Simulation summary

DFT (PBEsol) run on CPb2Si in R3m, at a pressure of 1 GPa finished: density of states N(E) averaged over approximately EF ± 0.2 eV = 0.304 states/eV per atom
r2SCAN meta-GGA run on O8SnSr4W in P4/mmm, +4.5% strain applied along the [100] axis finished: lattice parameter c = 12.63 Å, theoretical density = 6.225 g cm⁻³, mean nearest-neighbour distance = 2.141 Å, minimum distance from W to its nearest neighbors = 1.983 Å, first-shell W bond distance (max.) = 2.080 Å, average transverse strain = -0.925 %
PET-OMat-S+D3(BJ) (machine-learned potential) run on HI2Sc in R3m finished: average volume per atom = 22.9 Å³ per atom
HSE06 hybrid DFT run on Cu6Ga in R-3m finished: calculated electronic band gap = 0.00 eV